DFT results

trigonal NiAl (space group P3m1, #156); r²SCAN; mean density of states in a window of roughly ±0.4 eV centred on E<sub>F</sub> 0.626 states/eV per atom